DFT results

Calculations on Ba2AgCu2 [R-3m] with PET-MAD-S 1.6 (machine-learned potential) (remark: without LO-TO splitting) yield a top optical phonon of 181 cm-1.
With GW (G0W0@r2SCAN), we obtain for Al3InP2As2 [Pmm2] a theoretical smallest direct gap of 2.088 eV.
With DFT-PBEsol, we obtain for Ga2PtRu [P4/mmm] (remark: without LO-TO splitting) a top optical phonon of 235 cm-1.
Calculations on Sr4SSe3 [R-3m] with PET-MAD-S 1.6 (machine-learned potential) yield an energy of formation of -2.42 eV/atom.